{"compound": "Ca2 N2 Sr1(11-20)", "space_group": "P-3m1, No. 164", "system": "9.8 Å slab", "method": "GGA-PBEsol", "surface energy [J/m²]": 1.07}
{"compound": "Ag1 Zr4(101)", "space_group": "I4/m, No. 87", "system": "7.1 Å slab", "method": "r2SCAN meta-GGA", "remark": "doubtful: it includes the strain energy of another functional's geometry", "surface energy [J/m²]": 1.85}
{"compound": "Sc2AsS", "space_group": "R-3m", "system": "(11-20) surface, 3.7 Å film", "method": "r2SCAN meta-GGA", "surface energy [J/m²]": 1.15}
{"compound": "Co5CuGa4", "space_group": "P4/mmm", "system": "(110) surface, 4.0 Å film", "method": "HSE06 hybrid DFT", "remark": "doubtful: it includes the strain energy of another functional's geometry", "surface energy [J/m²]": 0.77}
{"compound": "Ac1 Cu1 O6 Te1(11-20)", "space_group": "P312, No. 149", "system": "5.2 Å slab", "method": "r²SCAN+D3(BJ)", "remark": "doubtful: it includes the strain energy of another functional's geometry", "surface energy [J/m²]": 1.19}
{"compound": "Nb6 Rh1 W1(100)", "space_group": "I4/mmm, No. 139", "system": "9.1 Å slab", "method": "r²SCAN+SOC", "remark": "doubtful: it includes the strain energy of another functional's geometry", "surface energy [J/m²]": 2.47}
{"compound": "Au1 Nb3(110)", "space_group": "P4/mmm, No. 123", "system": "11.9 Å slab", "method": "r²SCAN+SOC", "remark": "doubtful: it includes the strain energy of another functional's geometry", "surface energy [J/m²]": 2.02}
{"compound": "Ti5Mo", "space_group": "P-1", "system": "(110) surface, 10.5 Å film", "method": "HSEsol", "remark": "doubtful: it includes the strain energy of another functional's geometry", "surface energy [J/m²]": 2.62}
{"compound": "Br4 Cs2 I2 Tc1(101)", "space_group": "I4/mmm, No. 139", "system": "12.4 Å slab", "method": "r2SCAN meta-GGA", "surface energy [J/m²]": 0.09}
{"compound": "Mg4 Sc1 Zn5(110)", "space_group": "P4/mmm, No. 123", "system": "9.2 Å slab", "method": "GGA-PBEsol", "surface energy [J/m²]": 0.93}
{"compound": "Pd1 Rh1 Sc2(110)", "space_group": "P4/mmm, No. 123", "system": "9.0 Å slab", "method": "r2SCAN meta-GGA", "surface energy [J/m²]": 1.44}
{"compound": "In2 Mg5 Sr1(010)", "space_group": "Immm, No. 71", "system": "4.3 Å slab", "method": "TM", "remark": "doubtful: it includes the strain energy of another functional's geometry", "surface energy [J/m²]": 0.79}